Simulation summary

formula & method & shortest bond between an Ru atom of the adsorbate and an Ru atom of the surface [Å] & nearest surface Ru distance from adsorbate C [Å] & longest Ru–C bond in the adsorbed species [Å] & longest C–H bond in the adsorbed species [Å] & d(C–C) in the adsorbate [Å] & Ru–H bond distance in the adsorbate [Å] \\
\hline
Ru(C$_{2}$H$_{5}$)/Ru(10-15) & rev-vdW-DF2 & 2.47 & 2.37 & 2.43 & 1.16 & 1.53 & 1.99 \\